Simulation summary

Within PBE0, SrCaScAgTe4 (P2/m) (remark: doubtful: it includes the strain energy of another functional's geometry) is found to have an alloy formation enthalpy from the P2/m parent compounds Ca₂ScAgTe₄ and Sr₂ScAgTe₄ of -15.24 meV/atom.